Computed values

| compound | case | functional | remark | DOS within ~0.2 eV of E_F [states/eV per atom] |
|---|---|---|---|---|
| ZrSnS2Se2 | sheet | GGA-PBEsol | doubtful | 0.149 |